With DFT (r2SCAN), we obtain for a Ga dangling bond (backed by three As) with added F near the interface of HfO2 on GaAs(110) (0.9 Å into the GaAs from interface 1, the upper (110) face of GaAs against HfO2) (remark: one site in one model; shallow levels aren't counted; a lower structure may be missing; the passivant also bonds to other atoms) a stable charge across the gap of GaAs of 0.00 e.